Task: estimate the PET-OMat-S (machine-learned potential) result for PdNiInSb (space group Pmn21).
Answer: shear modulus (Hill average) 29.66 GPa, Young's modulus (Hill average) 80.19 GPa, Poisson's ratio (Hill average) 0.352, longitudinal speed of sound in a polycrystal 3.809 km/s, transverse speed of sound in a polycrystal 1.822 km/s and elastic Debye temperature 230.0 K

Task: estimate the MACE-MPA-0 (machine-learned potential) result for ScBi₂AlO₆ (space group R3).
Answer: shear modulus (Hill average) 50.63 GPa, Young's modulus (Hill average) 128.7 GPa, elastic constant C11 210.1 GPa, elastic constant C12 92.80 GPa, elastic constant C13 30.13 GPa and elastic constant C33 148.8 GPa

Q: What does Stillinger-Weber (force field) give for Cd₃Zn₃Se₃Te₂S (space group Cm)?
A: The shear modulus (Hill average) is 30.32 GPa, the Young's modulus (Hill average) is 78.20 GPa, the highest zone-centre vibration of the computed cell is 407.1 cm⁻¹ and the energy of mixing from CdZnSeTe and CdZnSeS in the R3m structure is -2.573 meV/atom.

Q: What does PET-MAD-S 1.6 (machine-learned potential) give for Ta₃Mo (space group Fm3̄m)?
A: The shear modulus (Hill average) is 55.30 GPa, the Young's modulus (Hill average) is 148.9 GPa, the energy of mixing from Mo and Ta in the Im-3m structure is -74.55 meV/atom, the Poisson's ratio (Hill average) is 0.346, the longitudinal speed of sound in a polycrystal is 3.926 km/s and the transverse speed of sound in a polycrystal is 1.905 km/s.

Task: estimate the PET-OMAD-S (machine-learned potential) result for Hf2AlRu3 (space group P-3m1).
Answer: shear modulus (Hill average) 98.27 GPa, Young's modulus (Hill average) 253.1 GPa, highest zone-centre vibration of the computed cell 282.0 cm⁻¹, energy of mixing from HfRu and AlRu in the Pm-3m structure -41.44 meV/atom, Poisson's ratio (Hill average) 0.288 and longitudinal speed of sound in a polycrystal 5.162 km/s

Q: What does MACE-MPA-0 (machine-learned potential) give for Ga₂Al₄SbPAs₄ (space group C222)?
A: The shear modulus (Hill average) is 34.92 GPa, the Young's modulus (Hill average) is 90.31 GPa, the highest zone-centre vibration of the computed cell is 383.7 cm⁻¹, the Poisson's ratio (Hill average) is 0.293, the Vickers hardness (empirical estimate) is 5.273 GPa and the longitudinal speed of sound in a polycrystal is 5.422 km/s.

Q: What does MACE-MPA-0 (machine-learned potential) give for PtCu₄ (space group Immm)?
A: The shear modulus (Hill average) is 55.25 GPa, the Young's modulus (Hill average) is 148.3 GPa, the Poisson's ratio (Hill average) is 0.342, the longitudinal speed of sound in a polycrystal is 4.442 km/s, the transverse speed of sound in a polycrystal is 2.179 km/s and the elastic Debye temperature is 311.3 K.

Task: estimate the PET-OMat-S (machine-learned potential) result for CoCu4 (space group C2/m).
Answer: shear modulus (Hill average) 58.79 GPa, Young's modulus (Hill average) 156.3 GPa, Poisson's ratio (Hill average) 0.329, longitudinal speed of sound in a polycrystal 5.078 km/s, transverse speed of sound in a polycrystal 2.561 km/s and elastic Debye temperature 377.6 K

Task: estimate the MACE-MPA-0 (machine-learned potential) result for Hf2NbTi2C5 (space group Imm2).
Answer: shear modulus (Hill average) 189.2 GPa, Young's modulus (Hill average) 458.3 GPa, Poisson's ratio (Hill average) 0.211, longitudinal speed of sound in a polycrystal 7.665 km/s, transverse speed of sound in a polycrystal 4.640 km/s and elastic Debye temperature 677.6 K

Task: estimate the PET-OMAD-S (machine-learned potential) result for Ta₂NbN₃ (space group R32).
Answer: shear modulus (Hill average) 197.1 GPa, Young's modulus (Hill average) 487.6 GPa, highest zone-centre vibration of the computed cell 546.2 cm⁻¹, energy of mixing from TaN and NbN in the P-6m2 structure -3.641 meV/atom, Poisson's ratio (Hill average) 0.237 and longitudinal speed of sound in a polycrystal 6.655 km/s

Q: What does PET-MAD-S 1.6 (machine-learned potential) give for ordered Zn₀.₇₅Cd₀.₂₅S₀.₅Se₀.₂₅Te₀.₂₅ (space group Cm)?
A: The shear modulus (Hill average) is 23.94 GPa, the Young's modulus (Hill average) is 63.10 GPa, the highest zone-centre vibration of the computed cell is 290.9 cm⁻¹, the energy of mixing from Cd4S2SeTe and Zn4S2SeTe in the Pm structure is 17.01 meV/atom, the Poisson's ratio (Hill average) is 0.318 and the longitudinal speed of sound in a polycrystal is 4.225 km/s.

Task: estimate the PBE result for Si3Ge5 (space group P-43m).
Answer: shear modulus (Hill average) 52.70 GPa, Young's modulus (Hill average) 126.6 GPa, energy of mixing from Si and Ge in the Fd-3m structure 29.18 meV/atom, Poisson's ratio (Hill average) 0.201, Vickers hardness (empirical estimate) 7.958 GPa and longitudinal speed of sound in a polycrystal 5.855 km/s